{"compound": "CsSnIClBr", "space_group": "Pmm2", "system": "2 + 2 superlattice", "method": "r2SCAN", "average distance d_avg from Cl to the 2 nearest atoms [Å]": 2.895}
{"compound": "KLiTaNbO6", "space_group": "R3", "system": "2 + 2 superlattice", "method": "PBEsol", "remark": "doubtful", "reciprocal of the direction-averaged inverse hole effective mass [m_0]": 1.873}